We ran r²SCAN on cubic InP (indium phosphide) (space group #216) (constant hydrostatic P = 8 GPa, tension ∥ [111], other σij relaxed, σ and ε referenced to the state under P alone) and found that its ε_trans along [1-10] at ε_axial = +27.5% is -5.0 % and its ε_trans along [1-10] at ε_axial = +30% is -3.9 %. We ran r²SCAN on cubic Cu (space group #225) (constant hydrostatic P = 8 GPa, tension ∥ [100], other σij relaxed, σ and ε referenced to the state under P alone) (remark: past the first instability in r2SCAN) and found that its transverse strain perpendicular to the loading direction and to [010] at 10% tensile strain is -3.4 %, its transverse strain perpendicular to the loading direction and to [010] at 12.5% tensile strain is -3.9 %, its transverse strain perpendicular to the loading direction and to [010] at 15% tensile strain is -4.4 %, its transverse strain perpendicular to the loading direction and to [010] at 17.5% tensile strain is -4.9 %, its transverse strain perpendicular to the loading direction and to [010] at 20% tensile strain is -5.2 % and its transverse strain perpendicular to the loading direction and to [010] at 22.5% tensile strain is -5.6 %. We ran r²SCAN on Ir (space group Fm-3m) (under a constant hydrostatic pressure of 8 GPa, in tension along [100], other stresses relaxed, stress and strain counted from the hydrostatic state) and found that its ε_trans along [010] at ε_axial = +1% is -0.3 %, its ε_trans along [010] at ε_axial = +2.5% is -0.7 %, its ε_trans along [010] at ε_axial = +5% is -1.3 %, its ε_trans along [010] at ε_axial = +7.5% is -1.8 % and its ε_trans along [010] at ε_axial = +10% is -2.4 %. We ran r²SCAN on hexagonal TaN (tantalum nitride) (space group #187) (WC-type phase, compressed in the [0001] direction under uniaxial stress conditions) and found that its lateral strain in the [2-1-10] direction at 12% axial compression is 2.6 %, its lateral strain in the [2-1-10] direction at 14% axial compression is 3.2 %, its lateral strain in the [2-1-10] direction at 16% axial compression is 3.8 %, its lateral strain in the [2-1-10] direction at 18% axial compression is 4.5 % and its lateral strain in the [2-1-10] direction at 20% axial compression is 5.3 %. When cubic Al (space group #225) (constant hydrostatic P = 4 GPa, tension ∥ [111], other σij relaxed, σ and ε referenced to the state under P alone) is calculated with r²SCAN (remark: past the first instability in r2SCAN), the transverse strain perpendicular to the loading direction and to [1-10] at 32.5% tensile strain is -3.8 %. We ran r²SCAN on tetragonal MoSi2 (molybdenum silicide) (space group #139) (C11b crystal, compressed along [100], cell otherwise free to relax) (remark: past the first instability in r2SCAN) and found that its lateral strain in the [010] direction at 12% axial compression is 3.9 %, its lateral strain in the [010] direction at 14% axial compression is 5.1 %, its lateral strain in the [010] direction at 15.1% axial compression is 6.0 %, its lateral strain in the [010] direction at 16% axial compression is 6.9 %, its lateral strain in the [010] direction at 16.2% axial compression is 15.3 % and its lateral strain in the [010] direction at 16.5% axial compression is 16.8 %. When cubic CoSi2 (cobalt silicide) (space group #225) (fluorite structure, [100] tension superimposed on a constant hydrostatic tension of 2 GPa, other stress components relaxed, stress and strain relative to the hydrostatic state) is calculated with r²SCAN (remark: run without spin, though a magnetic state lies lower at the highest stress), the transverse strain perpendicular to the loading direction and to [010] at 1% tensile strain is -0.4 %, the transverse strain perpendicular to the loading direction and to [010] at 2.5% tensile strain is -0.9 %, the transverse strain perpendicular to the loading direction and to [010] at 5% tensile strain is -1.8 %, the transverse strain perpendicular to the loading direction and to [010] at 7.5% tensile strain is -2.6 %, the transverse strain perpendicular to the loading direction and to [010] at 10% tensile strain is -3.4 % and the transverse strain perpendicular to the loading direction and to [010] at 12.5% tensile strain is -4.2 %. We ran r²SCAN on cubic RuSi (ruthenium silicide) (space group #221) (under uniaxial tension along [100], all other stress components relaxed) and found that its ε_trans along [010] at ε_axial = +1% is -0.2 %, its ε_trans along [010] at ε_axial = +2.5% is -0.5 %, its ε_trans along [010] at ε_axial = +5% is -1.0 % and its ε_trans along [010] at ε_axial = +7.5% is -1.6 %. When ordered B-for-Ge substitution (1 per 16 Ge sites) in Ge (space group #227) (cell formula Ge15B, SG F-43m, charge 0, tensile axis [111], other σij = 0) is calculated with r²SCAN, the transverse strain perpendicular to the loading direction and to [1-10] at 14.4% tensile strain is -1.6 %, the transverse strain perpendicular to the loading direction and to [1-10] at 15% tensile strain is -1.6 %, the transverse strain perpendicular to the loading direction and to [1-10] at 15.6% tensile strain is -1.6 %, the transverse strain perpendicular to the loading direction and to [1-10] at 16.2% tensile strain is -1.5 % and the transverse strain perpendicular to the loading direction and to [1-10] at 17.5% tensile strain is -1.6 %. We ran r²SCAN on cubic TiN (titanium nitride) (space group #225) (constant hydrostatic P = −2 GPa, tension ∥ [111], other σij relaxed, σ and ε referenced to the state under P alone) and found that its transverse strain perpendicular to the loading direction and to [1-10] at 1% tensile strain is -0.2 %, its transverse strain perpendicular to the loading direction and to [1-10] at 2.5% tensile strain is -0.6 %, its transverse strain perpendicular to the loading direction and to [1-10] at 5% tensile strain is -1.1 %, its transverse strain perpendicular to the loading direction and to [1-10] at 7.5% tensile strain is -1.5 %, its transverse strain perpendicular to the loading direction and to [1-10] at 10% tensile strain is -1.9 % and its transverse strain perpendicular to the loading direction and to [1-10] at 12.5% tensile strain is -2.3 %. We ran r²SCAN on cubic W (space group #229) (under uniaxial tension along [211], all other stress components relaxed) and found that its transverse strain perpendicular to the loading direction and to [01-1] at 15% tensile strain is -2.6 %, its transverse strain perpendicular to the loading direction and to [01-1] at 16.2% tensile strain is -2.6 %, its transverse strain perpendicular to the loading direction and to [01-1] at 17.5% tensile strain is -2.6 %, its transverse strain perpendicular to the loading direction and to [01-1] at 18.8% tensile strain is -2.6 % and its transverse strain perpendicular to the loading direction and to [01-1] at 20% tensile strain is -2.4 %. We ran r²SCAN on cubic Si (space group #227) (compressed along the [110] axis, cell otherwise free to relax) and found that its lateral strain in the [001] direction at 12% axial compression is 3.4 %, its lateral strain in the [001] direction at 14% axial compression is 3.7 %, its lateral strain in the [001] direction at 15% axial compression is 3.7 % and its lateral strain in the [001] direction at 16% axial compression is 3.7 %.